Calculated properties

bare Ru(0001), TiCl4 adsorbed on a full inhibitor layer of butanethiol (bound by BuSH → C4H9S* + ½ H2; 5.7 per nm²), less one molecule per cell,, 1.57 nm² cell
functional: transition-state theory on rev-vdW-DF2//r²SCAN+rVV10
remark: not checked against measurements; each molecule is taken to wait as the bound ion; it binds more strongly between the inhibitors; the adsorbed precursor is ionized, so this holds only at about one per cell; with estimated vibrations
Arrhenius parameter Ea of molecular desorption at 250 °C: 0.73 eV
log10 k_des (k_des in s⁻¹) for desorption of the intact molecule at 150 °C: 7.5
log10 k_des (k_des in s⁻¹) for desorption of the intact molecule at 250 °C: 9.2
log10 k_des (k_des in s⁻¹) for desorption of the intact molecule at 350 °C: 10.3

amorphous Si3N4 with 4.3 NH2 and 4.3 NH per 100 Å² of surface, tricarbonyl(trimethylenemethane)ruthenium adsorbed on a full inhibitor layer of hexafluoroacetylacetone (enol) (bound by Hhfac + NH2* → C5HO2F6* + NH3; 1.7 per nm²), less one molecule per cell,, 1.16 nm² periodic slab model
functional: transition-state theory on rev-vdW-DF2//r²SCAN+rVV10
remark: not checked against measurements; one patch of a glass that a learned potential made; the slab has a lower form; with estimated vibrations
Arrhenius parameter Ea of molecular desorption at 250 °C: 0.55 eV
log10 k_des (k_des in s⁻¹) for desorption of the intact molecule at 150 °C: 11.0
log10 k_des (k_des in s⁻¹) for desorption of the intact molecule at 250 °C: 12.3

hydroxylated monoclinic ZrO2(-111), with 4.5 bridging OH per nm², tetrakis(ethylmethylamido)hafnium adsorbed, 1.33 nm² cell
functional: transition-state theory on rev-vdW-DF2//r²SCAN+rVV10
remark: not checked against measurements; includes a rearrangement of the surface
Arrhenius parameter Ea of molecular desorption at 250 °C: 1.56 eV
log10 k_des (k_des in s⁻¹) for desorption of the intact molecule at 150 °C: 6.2
log10 k_des (k_des in s⁻¹) for desorption of the intact molecule at 250 °C: 9.8
log10 k_des (k_des in s⁻¹) for desorption of the intact molecule at 350 °C: 12.2

methylated amorphous SiO2 with 2.8 Si-CH3/nm² and 1.4 OH/nm² (model of SiOCH), (1-ethyl-1,4-cyclohexadiene)(ethylbenzene)ruthenium adsorbed on a full inhibitor layer of (dimethylamino)trimethylsilane (bound by SiMe3(NMe2) + H* → SiC3H9* + C2H7N; 0.7 per nm²), 1.45 nm² periodic slab model
functional: transition-state theory on HSE06-D3(BJ)//r²SCAN+rVV10
remark: not checked against measurements; crowded by its periodic images; one patch of a glass that a learned potential made; the slab may have a lower form; with estimated vibrations
Arrhenius parameter Ea of molecular desorption at 250 °C: 0.81 eV
log10 k_des (k_des in s⁻¹) for desorption of the intact molecule at 150 °C: 9.4
log10 k_des (k_des in s⁻¹) for desorption of the intact molecule at 250 °C: 11.3
log10 k_des (k_des in s⁻¹) for desorption of the intact molecule at 350 °C: 12.5

a-HfO2 slab with 6.7 surface OH per nm², HfCl4 adsorbed on a full inhibitor layer of 2,2,6,6-tetramethyl-3,5-heptanedione (enol) (bound by Hthd + OH* → C11H19O2* + H2O; 1.7 per nm²), less one molecule per cell,, 1.19 nm² periodic slab model
functional: transition-state theory on ωB97M-V//r²SCAN+rVV10
remark: not checked against measurements; one patch of a glass that a learned potential made; with estimated vibrations
Arrhenius parameter Ea of molecular desorption at 250 °C: 2.94 eV
log10 k_des (k_des in s⁻¹) for desorption of the intact molecule at 150 °C: -16.8
log10 k_des (k_des in s⁻¹) for desorption of the intact molecule at 250 °C: -10.1
log10 k_des (k_des in s⁻¹) for desorption of the intact molecule at 350 °C: -5.6

amorphous Al2O3 with 7.2 OH per nm², dicarbonyl(cyclopentadienyl)(ethyl)ruthenium adsorbed, 1.11 nm² cell
functional: transition-state theory on optB88-vdW//r²SCAN+rVV10
remark: not checked against measurements; includes a surface proton's move; one patch of a glass that a learned potential made; the slab has a lower form
Arrhenius parameter Ea of molecular desorption at 250 °C: 0.93 eV
log10 k_des (k_des in s⁻¹) for desorption of the intact molecule at 150 °C: 7.3
log10 k_des (k_des in s⁻¹) for desorption of the intact molecule at 250 °C: 9.5
log10 k_des (k_des in s⁻¹) for desorption of the intact molecule at 350 °C: 10.9
log10 k_des (k_des in s⁻¹) for desorption of the intact molecule at 450 °C: 11.9

bare W(110) surface, dichlorodimethylsilane adsorbed, 1.13 nm² periodic slab model
functional: transition-state theory on r²SCAN+rVV10
Arrhenius parameter Ea of molecular desorption at 250 °C: 0.74 eV
log10(A_des / s⁻¹) for molecular desorption at 250 °C: 16.3
log10 k_des (k_des in s⁻¹) for desorption of the intact molecule at 150 °C: 7.4
log10 k_des (k_des in s⁻¹) for desorption of the intact molecule at 250 °C: 9.2
log10 k_des (k_des in s⁻¹) for desorption of the intact molecule at 350 °C: 10.3
log10 k_des (k_des in s⁻¹) for desorption of the intact molecule at 450 °C: 11.1

bare C54-TiSi2(001), tricarbonyl(trimethylenemethane)ruthenium adsorbed on a full inhibitor layer of 3-hexyne (bound by hexyne → C6H9* + H*; 2.6 per nm²), less one molecule per cell,, 1.57 nm² cell
functional: transition-state theory on optB88-vdW//r²SCAN+rVV10
remark: not checked against measurements; the slab has a lower form; with estimated vibrations
Arrhenius parameter Ea of molecular desorption at 250 °C: 1.08 eV
log10 k_des (k_des in s⁻¹) for desorption of the intact molecule at 150 °C: 6.4
log10 k_des (k_des in s⁻¹) for desorption of the intact molecule at 250 °C: 8.8
log10 k_des (k_des in s⁻¹) for desorption of the intact molecule at 350 °C: 10.5

bare Cu(111) surface, HfCl4 adsorbed on a full inhibitor layer of diethyl sulfide (bound by Et2S → C4H9S* + ½ H2; 2.7 per nm²), 1.48 nm² periodic slab model
functional: transition-state theory on rev-vdW-DF2//r²SCAN+rVV10
remark: not checked against measurements; the inhibitors move aside, over an unknown barrier; with estimated vibrations
Arrhenius parameter Ea of molecular desorption at 250 °C: 0.64 eV
log10 k_des (k_des in s⁻¹) for desorption of the intact molecule at 150 °C: 9.2
log10 k_des (k_des in s⁻¹) for desorption of the intact molecule at 250 °C: 10.7
log10 k_des (k_des in s⁻¹) for desorption of the intact molecule at 350 °C: 11.7

bare Mo(110), (dimethylamino)dimethyl(octyl)silane adsorbed, 1.54 nm² cell
functional: transition-state theory on r²SCAN+rVV10
remark: crowded by its periodic images
Arrhenius parameter Ea of molecular desorption at 250 °C: 2.17 eV
log10(A_des / s⁻¹) for molecular desorption at 250 °C: 21.0
log10 k_des (k_des in s⁻¹) for desorption of the intact molecule at 150 °C: -5.0
log10 k_des (k_des in s⁻¹) for desorption of the intact molecule at 250 °C: 0.0
log10 k_des (k_des in s⁻¹) for desorption of the intact molecule at 350 °C: 3.4
log10 k_des (k_des in s⁻¹) for desorption of the intact molecule at 450 °C: 5.8

clean TiN(100) surface, MoO2Br2 adsorbed on a full inhibitor layer of acetylacetone (enol) (bound by Hacac → C5H7O2* + ½ H2; 3.4 per nm²), 1.78 nm² periodic slab model
functional: transition-state theory on rev-vdW-DF2//r²SCAN+rVV10
remark: not checked against measurements; its electronic state is in doubt; the adsorbed precursor is ionized, so this holds only at about one per cell; with estimated vibrations
Arrhenius parameter Ea of molecular desorption at 400 °C: 0.77 eV
log10 k_des (k_des in s⁻¹) for desorption of the intact molecule at 250 °C: 9.5
log10 k_des (k_des in s⁻¹) for desorption of the intact molecule at 400 °C: 11.2
log10 k_des (k_des in s⁻¹) for desorption of the intact molecule at 550 °C: 12.2

bare Pt(111) surface, tetrakis(ethylmethylamido)hafnium adsorbed, 1.07 nm² periodic slab model
functional: transition-state theory on optB88-vdW//r²SCAN+rVV10
remark: not checked against measurements; crowded by its periodic images; its electronic state is in doubt
Arrhenius parameter Ea of molecular desorption at 250 °C: 3.58 eV
log10 k_des (k_des in s⁻¹) for desorption of the intact molecule at 150 °C: -18.9
log10 k_des (k_des in s⁻¹) for desorption of the intact molecule at 250 °C: -10.7
log10 k_des (k_des in s⁻¹) for desorption of the intact molecule at 350 °C: -5.2
log10 k_des (k_des in s⁻¹) for desorption of the intact molecule at 450 °C: -1.2